Ni3Ru2Ir4 [C2/m, monoclinic]
functional: r²SCAN
plasma frequency: 4.69 eV
rms Fermi velocity: 3.22 ×10⁵ m/s
resistivity times mean free path: 7.95 ×10⁻¹⁶ Ω m²
lowest plasma frequency: 3.54 eV
highest plasma frequency: 5.26 eV
resistivity times mean free path along best axis: 6.77 ×10⁻¹⁶ Ω m²

La2MgCoAl [P4/mmm, tetragonal]
functional: r²SCAN
log moment slope with log volume: 3.49
hydrostatic bulk modulus: 49.9 GPa

C10H8N12O2Zn2 [C2/c, monoclinic]
functional: r2SCAN+rVV10
energy of formation: -0.1 eV/atom

GdFe2Ge2 [I4/mmm, tetragonal]
functional: r²SCAN
log moment slope with log volume: 0.27
hydrostatic bulk modulus: 112 GPa

Lu2Au2Sn [P4_2/mnm, tetragonal]
functional: r²SCAN
permittivity at 633 nm (ε1): -1.1
permittivity at 633 nm (ε2): 23

C12H8Cl2CoN4 [Fdd2, orthorhombic]
functional: r2SCAN+rVV10 shifted to the HSE06 gap
refractive index at long wavelengths: 1.78
electronic permittivity: 3.17
refractive index at 589 nm: 1.82
birefringence at long wavelengths: 0.312
birefringence at 589 nm: 0.342
Abbe number: 26

C4H14N2O6S2Zn [C2/c]
functional: r2SCAN+rVV10
elastic constant (C44): 8.7 GPa
elastic constant (C55): 17.5 GPa
elastic constant (C66): 3.7 GPa
elastic constant (C15): -7.8 GPa
elastic constant (C25): -7.9 GPa
elastic constant (C35): -9.6 GPa

RbAuI2Br2 [P2_1/c, monoclinic]
functional: r2SCAN+rVV10
mean Bader basin volume (Rb): 29.3 Å³
mean Bader basin volume (Au): 23.5 Å³
mean Bader basin volume (I): 44.1 Å³
mean Bader basin volume (Br): 36.6 Å³